First-principles data

rhombohedral B7O9Cl3 (space group R3)
functional: r2SCAN meta-GGA
volume per atom: 27.2 A^3/atom

NbRuSb half-Heusler
functional: r²SCAN+rVV10
ΔEf: -0.52 eV/atom

monoclinic Li2AgLuCl6 (space group C2)
functional: r2SCAN meta-GGA
ρ: 3.72 g cm⁻³
energy relative to competing phases: 16 meV per atom
cohesive energy: 3.78 eV/atom

trigonal Cs2RbBe2TaO6 (space group P-3m1)
functional: HSE06 hybrid DFT
net spin moment: 0.00 μB/atom